formula & space group & case & theory & remark & result \\
\hline
loss of one H atom from adsorbed CH$_3$NH$_2$ to the Mo(110) surface, leaving CH$_3$NH* and H* & - & - & rev-vdW-DF2 & this method missed its lab check & activation barrier from the adsorbed reactant 0.74 eV; energy of the transition state relative to the gas-phase reactant -0.54 eV \\
YAl3N4 & Cm & Cr on Y's site, an ordered alloy & HSE & less sure for a partly filled d or f shell; the host's gap may be too narrow; this method missed its lab check & transition level above valence band (+2/+1) 0.58 eV; transition level below conduction band (+2/+1) 3.16 eV; transition level above valence band (+1/0) 2.20 eV; transition level below conduction band (+1/0) 1.54 eV; transition level above valence band (0/-1) 3.19 eV; transition level below conduction band (0/-1) 0.55 eV \\
amorphous HfO2 with 6.7 OH per nm² & - & Hf atom (in Cl2HHfO; bonded to O and 2 Cl, and to 2 O of the surface) of the adsorbed product of the step O-HfCl3* + H2O → O-HfCl2(OH)* + HCl (earlier: HfCl4 binds at O-H and loses Cl as HCl), coverage 0.84 per nm² & PBEsol ΔSCF on r²SCAN+rVV10 geometries & its lab check passed, but had no case like this; one small patch, and a learned potential made the glass; the product may have lower forms; less sure for a transition metal in a compound & core-level Hf 4f7/2 binding-energy shift (relative to the substrate's own line) 0.70 eV \\
tetragonal RbCu$_4$S$_3$ & P4/mmm & at the r2SCAN equilibrium geometry & LAK + Boltzmann transport with a constant mean free path & the same calculation in r2SCAN missed its lab check; so anisotropic that a polycrystal's value can lie far from the mean & apparent carrier density from the size of the mean Hall coefficient at 295 K 0.646 ×10²² cm⁻³; Hall mobility at 295 K per nm of mean free path 3.22 cm²/(V s) \\
amorphous InGaZnO4 (cooled at 3 K/ps) & - & O atom (bonded to 3 In and 1 Zn at 1.97 to 2.29 Å), defect-free, quenched sample 4 & HSE06 on r²SCAN geometries & such values missed their lab check; a learned potential made the glass & quadrupole coupling C_Q of ¹⁷O -1.62 MHz \\
the gas-phase reaction Rh(thd)3 + NH3 → Rh(NH2)(thd)2 + Hthd & - & thd: 2,2,6,6-tetramethyl-3,5-heptanedionato & r²SCAN-D4//PBE0-D3(BJ) & not checked against measurements; the saddle lies below the separated products; a lower saddle may have been missed; the barrier from the reactants' complex may be much higher & activation enthalpy at 298 K (one step, from separated reactants) 125.2 kJ/mol \\
Ti-doped Pbcn Hf$_{0.5}$Zr$_{0.5}$O$_2$ (6.25 cat.% Ti) & - & -1% biaxial strain relative to the polar phase's (001) plane, lowest-energy orientation for this phase, one Hf$_{15}$Zr$_{15}$Ti$_2$O$_{64}$ SQS cell & HSE06 on r²SCAN+rVV10 geometries & not checked against measurements & calculated band gap (counting any defect levels) 5.24 eV \\
gaseous [La(NHtBu)3]2 & - & - & PBE0-D3(BJ) & - & shortest La-N distance (centre to ligand) 2.286 Å; longest La-N distance (centre to ligand) 2.555 Å; intrinsic atomic orbital charge on the central La 1.08 e; Bader charge on the central La 2.04 e; distance between the two central atoms 3.859 Å \\